DFT results

formula	system	theory	result
single gas-phase pair of neutral As and I atoms	lowest electronic state identified	scalar-relativistic r2SCAN	E(HOMO) at a distance of 0.7 Å -3.19 eV; E(HOMO) at a distance of 0.8 Å -3.21 eV; E(HOMO) at a distance of 0.9 Å -3.25 eV; E(HOMO) at a distance of 1 Å -3.37 eV; E(HOMO) at a distance of 1.1 Å -3.51 eV; E(HOMO) at a distance of 1.2 Å -3.64 eV
single gas-phase pair of neutral C and Pd atoms	lowest electronic state identified	scalar-relativistic r2SCAN	E(HOMO) at a distance of 0.15 Å -6.05 eV; E(HOMO) at a distance of 0.2 Å -4.23 eV; E(HOMO) at a distance of 0.25 Å -4.19 eV; E(HOMO) at a distance of 0.3 Å -4.23 eV; E(HOMO) at a distance of 0.35 Å -4.41 eV; E(HOMO) at a distance of 0.4 Å -4.56 eV
single gas-phase pair of neutral Zn and Xe atoms	lowest electronic state identified	scalar-relativistic r2SCAN	E(HOMO) at a distance of 0.3 Å -3.37 eV; E(HOMO) at a distance of 0.35 Å -4.83 eV; E(HOMO) at a distance of 0.4 Å -1.97 eV; E(HOMO) at a distance of 0.45 Å -3.01 eV; E(HOMO) at a distance of 0.5 Å -3.08 eV; E(HOMO) at a distance of 0.6 Å -2.62 eV
single gas-phase pair of neutral Ti and La atoms	lowest electronic state identified	scalar-relativistic r2SCAN	E(HOMO) at a distance of 0.7 Å -3.31 eV; E(HOMO) at a distance of 0.8 Å -3.03 eV; E(HOMO) at a distance of 0.9 Å -3.04 eV; E(HOMO) at a distance of 1 Å -3.72 eV; E(HOMO) at a distance of 1.1 Å -3.78 eV; E(HOMO) at a distance of 1.2 Å -3.47 eV
an isolated pair of neutral He and Ca atoms	lowest electronic state found	scalar-relativistic r2SCAN	E(HOMO) at a distance of 0.25 Å -2.51 eV; E(HOMO) at a distance of 0.3 Å -2.64 eV; E(HOMO) at a distance of 0.35 Å -2.74 eV; E(HOMO) at a distance of 0.4 Å -2.77 eV; E(HOMO) at a distance of 0.45 Å -2.72 eV; E(HOMO) at a distance of 0.5 Å -2.59 eV
single gas-phase pair of neutral He and Ir atoms	lowest electronic state identified	scalar-relativistic r2SCAN	E(HOMO) at a distance of 1.4 Å -5.18 eV; E(HOMO) at a distance of 1.5 Å -5.10 eV; E(HOMO) at a distance of 1.6 Å -5.09 eV; E(HOMO) at a distance of 1.8 Å -4.93 eV; E(HOMO) at a distance of 2 Å -4.84 eV; E(HOMO) at a distance of 2.2 Å -5.21 eV
single gas-phase pair of neutral K and Sr atoms	lowest electronic state identified	scalar-relativistic r2SCAN	E(HOMO) at a distance of 3.25 Å -2.49 eV; E(HOMO) at a distance of 3.5 Å -2.48 eV; E(HOMO) at a distance of 3.75 Å -2.49 eV; E(HOMO) at a distance of 4 Å -2.52 eV
single gas-phase pair of neutral Fe and I atoms	lowest electronic state identified	scalar-relativistic r2SCAN	E(HOMO) at a distance of 1.3 Å -5.10 eV; E(HOMO) at a distance of 1.4 Å -5.34 eV; E(HOMO) at a distance of 1.5 Å -4.85 eV; E(HOMO) at a distance of 1.6 Å -4.56 eV; E(HOMO) at a distance of 1.8 Å -4.28 eV; E(HOMO) at a distance of 2 Å -4.21 eV
single gas-phase pair of neutral Sb and La atoms	lowest electronic state identified	scalar-relativistic r2SCAN	E(HOMO) at a distance of 0.8 Å -3.56 eV; E(HOMO) at a distance of 0.9 Å -3.32 eV; E(HOMO) at a distance of 1 Å -3.12 eV; E(HOMO) at a distance of 1.1 Å -2.59 eV; E(HOMO) at a distance of 1.2 Å -2.94 eV; E(HOMO) at a distance of 1.3 Å -2.86 eV
single gas-phase pair of neutral Li and Pd atoms	lowest electronic state identified	scalar-relativistic r2SCAN	E(HOMO) at a distance of 0.1 Å -3.16 eV; E(HOMO) at a distance of 0.125 Å -3.17 eV; E(HOMO) at a distance of 0.15 Å -3.17 eV; E(HOMO) at a distance of 0.2 Å -3.19 eV; E(HOMO) at a distance of 0.25 Å -3.28 eV; E(HOMO) at a distance of 0.3 Å -3.39 eV
single gas-phase pair of neutral Fe and Bi atoms	lowest electronic state identified	scalar-relativistic r2SCAN	E(HOMO) at a distance of 2.4 Å -4.72 eV
single gas-phase pair of neutral Al and W atoms	lowest electronic state identified	scalar-relativistic r2SCAN	E(HOMO) at a distance of 0.6 Å -4.04 eV; E(HOMO) at a distance of 0.7 Å -3.72 eV; E(HOMO) at a distance of 0.8 Å -3.69 eV; E(HOMO) at a distance of 0.9 Å -3.87 eV; E(HOMO) at a distance of 1 Å -4.18 eV; E(HOMO) at a distance of 1.1 Å -4.07 eV